Simulation summary

[DFT (PBE)] Pb2HfTiO6 in Pmm2, orthorhombic: volume per atom = 13.9 Å³ per atom